First-principles data

| Formula | System | Method | Remark | Reaction energy (from the separated reactants to the product) [eV] |
|---|---|---|---|---|
| bare Cu2O(111) | reaction Si2Cl6 → SiCl3* + SiCl3* (dissociative adsorption; SiCl3 = trichlorosilyl), 1.24 nm² cell | HSE06-D3(BJ)//r²SCAN+rVV10 | not checked against measurements; other bonds change too | -3.13 |